Calculated properties

Calculations on a sheet of C with PBE yield a mean 2D Young's modulus of 344.0 N/m.
Calculations on a sheet of WS2 with PBEsol yield a mean 2D Young's modulus of 148.1 N/m.